compound  space group  case  method  remark  result
Mg2In9Bi  P4/mmm  Ca substituting for Mg, 1 in 4  mBEEF  -  DOS within ~0.4 eV of EF 0.428 states/eV per atom
Ni₁₂Pt₂Si₇  P-6  neutral missing Pt atom (site 1 of 2), 42-atom host supercell  r²SCAN+rVV10+SOC  -  DOS within ~0.4 eV of EF 0.428 states/eV per atom
Ca2Pt4GaSi3  C222  In substituting for Si (5-fold site), 1 in 9  DFT-r2SCAN  -  DOS within ~0.4 eV of EF 0.413 states/eV per atom
ScTiPd6  P4/mmm  -  DFT-PBEsol  -  DOS within ~0.4 eV of EF 0.530 states/eV per atom
C15 ytterbium dialuminide  -  -  DFT-r2SCAN  doubtful  DOS within ~0.4 eV of EF 3.256 states/eV per atom
SnRhTa₄  I422  -  r²SCAN+rVV10  -  DOS within ~0.4 eV of EF 0.787 states/eV per atom
WMoNb₁₀  C2/m  -  vdW-DF3-opt2  -  DOS within ~0.4 eV of EF 1.183 states/eV per atom
CoFeB₂  Amm2  -  DFT (LDA)  -  DOS within ~0.4 eV of EF 0.836 states/eV per atom; spin polarisation near the Fermi level -11.60 %; maximum local spin moment 0.613 μB
Co₇Hf₄Ge₃Si₃  R3m  -  TASK  -  DOS within ~0.4 eV of EF 0.440 states/eV per atom
elemental iron (Fe)  Fm-3m  substitutional Li, 1 of 27 replaced  DFT-r2SCAN  -  DOS within ~0.4 eV of EF 0.721 states/eV per atom; spin polarisation near the Fermi level -69.28 %; maximum local spin moment 2.780 μB
L12 FePd3  Pm-3m  V substituting for Fe, 1 in 8  BEEF-vdW  -  DOS within ~0.4 eV of EF 1.079 states/eV per atom; spin polarisation near the Fermi level -36.64 %; maximum local spin moment 3.344 μB
Mg₆Ba₂Ge₃  P31m  neutral missing Ba atom, 33-atom host supercell  r²SCAN+rVV10  -  DOS within ~0.4 eV of EF 0.353 states/eV per atom
LaYSc6  P-6m2  -  DFT-HSE06  -  DOS within ~0.4 eV of EF 1.331 states/eV per atom; GH 21.70 GPa; VRH Young's modulus 56.46 GPa; elastic constant C11 74.56 GPa; elastic constant C12 36.55 GPa; elastic constant C13 27.79 GPa
YMnRuC2  I-4m2  neutral Mn vacancy, 25-atom cell  GAM  -  DOS within ~0.4 eV of EF 0.502 states/eV per atom; cell spin magnetic moment 0.001 μB; maximum local spin moment 0.000 μB
CdPd₅P  P4/mmm  As incorporated on the P sublattice, 1 of 4 replaced  DFT-PBEsol  -  DOS within ~0.4 eV of EF 0.426 states/eV per atom
Rh₅Y₄Mg  P4/mmm  Ti incorporated on the Y sublattice (14-fold site), 1 of 16 replaced  DFT-HSE06  -  DOS within ~0.4 eV of EF 0.300 states/eV per atom